First-principles data

Compound & Space group & System & Method & Remark & Bader charge of the Nb atom (defect charge 0) [e] & Bader charge of the Nb atom (defect charge -1) [e] \\
\hline
Al7BN8 & Cm, #8 & niobium-on-aluminum substitution (NbAl), alloy with ordered site occupancy, 4b crystallographic site with 4 adjacent nitrogen atoms, 1.90 Å away on average & r2SCAN & this charge state isn't settled & 1.73 & 1.23 \\